First-principles data

Ga9Ge2BiAs6 (C2, No. 5)
functional: r2SCAN
net magnetization: 0.00 μB per atom

Zr19C16As4 (R-3m, No. 166)
functional: r2SCAN
ΔH_f: -0.99 eV per atom

Sr24Si7O36(SeO4) (P2, No. 3)
functional: r2SCAN
density: 4.73 g cm⁻³
energy relative to the most stable decomposition products: 39 meV/atom
E_coh per atom: 5.76 eV per atom

K6Ir2O9 (P21/c, No. 14)
functional: r2SCAN
net magnetization: 0.00 μB per atom